{"compound": "ordered Hf0.5Zr0.5O2", "space_group": "Pc, No. 7", "system": "vacancy on the O sublattice neighboring Al incorporated on the Zr sublattice, polar orthorhombic phase, Hf and Zr in alternate (001) planes, charge 0, spin 1/2, on the O site with 2 Hf and 2 Zr at a mean 2.19 Å, about C1 symmetry, nucleus: O with 2 Hf at 2.04 to 2.17 Å and 1 Zr at 2.11 Å, 3.5 Å from the atom with the most spin", "method": "r2SCAN on HSE06 geometries", "remark": "in a test radical the isotropic part was over 25% off the all-electron value", "a_iso(¹⁷O) [MHz]": -6.90, "A_dip(¹⁷O) (A∥ = A_iso + 2A_dip) [MHz]": -2.40}
{"compound": "alpha-aluminum(III) oxide", "space_group": "R-3c, No. 167", "system": "Zr incorporated on the Al sublattice neighboring Ga incorporated on the Al sublattice, charge 0, spin 1/2, about C1 symmetry, nucleus: O with 3 Al at 1.82 to 1.94 Å and 1 Zr at 2.09 Å, 2.09 Å from the atom with the most spin", "method": "hybrid DFT (HSE06)", "remark": "this charge is never the stable one", "a_iso(¹⁷O) [MHz]": 0.28, "A_dip(¹⁷O) (A∥ = A_iso + 2A_dip) [MHz]": -5.18, "eQV_zz/h at the ¹⁷O nucleus [MHz]": -2.71, "electric field gradient asymmetry parameter": 0.80, "Voronoi spin population of the atom [electrons]": 0.061, "p-orbital spin population in the atom's PAW sphere [electrons]": 0.013}
{"compound": "α-quartz silicon(IV) oxide", "space_group": "P3_221, No. 154", "system": "Sn incorporated on the Si sublattice neighboring Ga incorporated on the Si sublattice, charge 0, spin 1/2, about C1 symmetry, nucleus: O with 1 Si at 1.60 Å and 1 Ga at 1.78 Å, 2.68 Å from the atom with the most spin", "method": "DD-PBE0 on HSE06 geometries", "a_iso(¹⁷O) [MHz]": -10.2, "A_dip(¹⁷O) (A∥ = A_iso + 2A_dip) [MHz]": -5.80, "eQV_zz/h at the ¹⁷O nucleus [MHz]": -4.86, "Voronoi spin population of the atom [electrons]": 0.029}
{"compound": "sinoite (disilicon dinitride oxide)", "system": "Mn incorporated on the Si sublattice, charge +1, spin 1, about C1 symmetry, nucleus: O with 1 Si at 1.66 Å and 1 Mn at 1.68 Å, 1.68 Å from the atom with the most spin", "method": "DD-PBE0 on HSE06 geometries", "a_iso(¹⁷O) [MHz]": -1.06, "A_dip(¹⁷O) (A∥ = A_iso + 2A_dip) [MHz]": 4.57, "eQV_zz/h at the ¹⁷O nucleus [MHz]": -5.02, "Voronoi spin population of the atom [electrons]": 0.005}
{"compound": "hafnon (hafnium(IV) silicate)", "system": "vacancy on the O sublattice neighboring Y incorporated on the Hf sublattice, charge 0, spin 1/2, about Cs symmetry, nucleus: O with 1 Si at 1.62 Å and 2 Hf at 2.13 to 2.29 Å, 1.62 Å from the atom with the most spin, mean of 2 alike", "method": "r2SCAN on HSE06 geometries", "remark": "this charge is never the stable one; in a test radical the isotropic part was over 25% off the all-electron value", "a_iso(¹⁷O) [MHz]": -34.0, "A_dip(¹⁷O) (A∥ = A_iso + 2A_dip) [MHz]": -10.1}
{"compound": "beta-gallium sesquioxide", "space_group": "C2/m, No. 12", "system": "Li incorporated on the Ga sublattice, charge 0, spin 1, on the Ga site with 4 O at a mean 1.84 Å, about C1 symmetry, nucleus: O with 3 Ga at 1.85 to 2.00 Å, 4.93 Å from the atom with the most spin", "method": "hybrid DFT (HSE06)", "a_iso(¹⁷O) [MHz]": -15.3, "A_dip(¹⁷O) (A∥ = A_iso + 2A_dip) [MHz]": -10.9, "eQV_zz/h at the ¹⁷O nucleus [MHz]": 3.53, "electric field gradient asymmetry parameter": 0.10, "Voronoi spin population of the atom [electrons]": 0.123, "s-projected spin magnetization within the atom's PAW sphere [electrons]": 0.005}
{"compound": "monoclinic zirconium(IV) oxide", "system": "Ta incorporated on the Zr sublattice neighboring Al incorporated on the Zr sublattice, charge +1, spin 1/2, about C1 symmetry, nucleus: O with 1 Al at 1.85 Å and 2 Zr at 2.05 to 2.17 Å, 2.67 Å from the atom with the most spin", "method": "DD-PBE0 on HSE06 geometries", "remark": "a lower, rearranged state exists", "a_iso(¹⁷O) [MHz]": -7.07, "A_dip(¹⁷O) (A∥ = A_iso + 2A_dip) [MHz]": -7.23, "eQV_zz/h at the ¹⁷O nucleus [MHz]": -1.07, "Voronoi spin population of the atom [electrons]": 0.041}
{"compound": "HfO2", "space_group": "Pca21", "system": "La on Hf's site next to interstitial H, charge +1, spin 1/2, about C1 symmetry, nucleus: O with 3 Hf at 2.03 to 2.15 Å, 4.54 Å from the atom with the most spin", "method": "hybrid DFT (HSE06)", "remark": "a lower, rearranged state exists; the electron may be partly the host's own", "a_iso(¹⁷O) [MHz]": -3.14, "A_dip(¹⁷O) (A∥ = A_iso + 2A_dip) [MHz]": -3.67, "eQV_zz/h at the ¹⁷O nucleus [MHz]": 1.55, "electric field gradient asymmetry parameter": 0.68, "Voronoi spin population of the atom [electrons]": 0.020, "s-projected spin magnetization within the atom's PAW sphere [electrons]": 0.001}
{"compound": "rutile titanium(IV) oxide", "system": "Ga incorporated on the Ti sublattice neighboring Al incorporated on the Ti sublattice, charge -1, spin 1/2, about C1 symmetry, nucleus: O with 2 Ti at 1.89 to 1.99 Å and 1 Al at 1.94 Å, 2.69 Å from the atom with the most spin, mean of 2 alike", "method": "DD-PBE0 on HSE06 geometries", "remark": "this charge is never the stable one", "a_iso(¹⁷O) [MHz]": -5.46, "A_dip(¹⁷O) (A∥ = A_iso + 2A_dip) [MHz]": -5.85, "Voronoi spin population of the atom [electrons]": 0.033}
{"compound": "tetragonal strontium titanium trioxide", "system": "vacancy on the O sublattice neighboring Al incorporated on the Ti sublattice, charge +2, spin 1/2, on the O site with 4 Sr and 2 Ti at a mean 2.49 Å, about C1 symmetry, nucleus: O with 1 Al at 1.85 Å, 1 Ti at 1.93 Å and 3 Sr at 2.74 to 2.85 Å, 2.64 Å from the atom with the most spin, mean of 2 alike", "method": "r2SCAN on HSE06 geometries", "remark": "some of the distortion may be the host's own; in a test radical the isotropic part was over 25% off the all-electron value", "a_iso(¹⁷O) [MHz]": -2.42, "A_dip(¹⁷O) (A∥ = A_iso + 2A_dip) [MHz]": -3.90}
{"compound": "bixbyite In2O3", "space_group": "Ia-3", "system": "N on O's site next to Sn on In's site, charge +1, spin 1/2, on the In site with 6 O at a mean 2.18 Å, about C1 symmetry, nucleus: O with 4 In at 2.16 to 2.23 Å, 2.81 Å from the atom with the most spin", "method": "hybrid DFT (HSE06)", "a_iso(¹⁷O) [MHz]": -12.3, "A_dip(¹⁷O) (A∥ = A_iso + 2A_dip) [MHz]": -8.02, "eQV_zz/h at the ¹⁷O nucleus [MHz]": 0.98, "electric field gradient asymmetry parameter": 0.34, "Voronoi spin population of the atom [electrons]": 0.044, "s-projected spin magnetization within the atom's PAW sphere [electrons]": 0.002}
{"compound": "cubic yttrium sesquioxide", "space_group": "Ia-3, No. 206", "system": "Co incorporated on the Y sublattice, charge +2, spin 3, on the Y site with 6 O at a mean 2.28 Å, about C1 symmetry, nucleus: O with 1 Co at 1.84 Å and 3 Y at 2.45 to 2.64 Å, 1.84 Å from the atom with the most spin", "method": "DD-PBE0 on HSE06 geometries", "remark": "a lower, rearranged state exists", "a_iso(¹⁷O) [MHz]": -14.3, "A_dip(¹⁷O) (A∥ = A_iso + 2A_dip) [MHz]": 2.46, "eQV_zz/h at the ¹⁷O nucleus [MHz]": -2.97, "Voronoi spin population of the atom [electrons]": 0.489}